crystal; functional; work of separation (WoS) [J m⁻²]; minimum distance across the interface d_min [angstrom]; interfacial dipole shift [eV]
RuSi (100)/MgWO4 (010) stack; r2SCAN+rVV10; 0.977; 1.75; 0.523